According to DD-PBE0 on HSE06 geometries, Fe on Ga's site next to Sn on Ga's site in wurtzite GaN (P63mc) (charge 0, spin 2, about Cs symmetry, nucleus: Ga with 4 N at 1.92 to 1.96 Å, 3.26 Å from the atom with the most spin, mean of 2 alike) (remark: the isotropic part lacks core polarization) has an isotropic ⁶⁹Ga hyperfine coupling a of 4.94 MHz and an axial ⁶⁹Ga hyperfine coupling b (A∥ = a + 2b) of 0.62 MHz.
According to HSE06, the O-In pair (O(i)–In(Ga)) in β-gallia (charge -1, spin 1/2, on the Ga site with 6 O at a mean 2.00 Å, about C1 symmetry, nucleus: Ga with 6 O at 1.85 to 2.10 Å, 3.36 Å from the atom with the most spin) (remark: this charge is never the stable one; the isotropic part lacks core polarization) has an isotropic ⁶⁹Ga hyperfine coupling a of -26.8 MHz and an axial ⁶⁹Ga hyperfine coupling b (A∥ = a + 2b) of 0.51 MHz.